Computed values

LDA gives an antiparallel bilayer of H-WTe2 on HfS2 sliding from AbC AcA to AbC BaB stacking (anion positions in capital letters, lowest plane first, strained to remove the lattice mismatch) (remark: not checked against measurements; rough, as the gap is nearly or fully closed) a change in electrostatic potential difference across the slab (vacuum above minus vacuum below) of -77.8 mV, a switchable out-of-plane polarization P_2D (half the absolute change in dipole per area) of 0.344 pC/m, a sliding barrier (out of AbC AcA stacking) of 47.45 meV per unit cell, a sliding barrier per area (out of AbC AcA stacking) of 4.431 meV/Å², a sliding energy barrier from AbC BaB stacking of 1.13 meV per unit cell and a peak interlayer shear stress (out of AbC AcA stacking) of 772 MPa.

HSE06-D3(BJ) on r²SCAN+rVV10 geometries gives a bilayer of GaSe-type Ga2SSe (S-Ga-Ga-Se from the bottom) sliding from AbbA BccB to AbbA CaaC stacking (site letters run upward through the stack, cations lowercase and anions uppercase) (remark: not checked against measurements) a change in electrostatic potential difference across the slab (vacuum above minus vacuum below) of 17.7 mV and a switchable out-of-plane polarization P_2D (half the absolute change in dipole per area) of 0.078 pC/m.

optB86b-vdW predicts that a bilayer of boron phosphide on MoSSe (S-Mo-Se from the bottom) sliding from AbA Bc to AbA Ca stacking (anion positions in capital letters, lowest plane first, strained to remove the lattice mismatch) (remark: not checked against measurements; only one of the two stackings is stable, so it can't switch) has a change in electrostatic potential difference across the slab (vacuum above minus vacuum below) of 19.8 mV and a switchable out-of-plane polarization P_2D (half the absolute change in dipole per area) of 0.087 pC/m.

HSE06-D3(BJ) on r²SCAN+rVV10 geometries predicts that parallel bilayer GaSe-type InTe, AbbA BccB to AbbA CaaC sliding pathway (site letters run upward through the stack, cations lowercase and anions uppercase) (remark: not checked against measurements) has a change in electrostatic potential difference across the slab (vacuum above minus vacuum below) of 62.7 mV and a switchable out-of-plane polarization P_2D (half the absolute change in dipole per area) of 0.277 pC/m.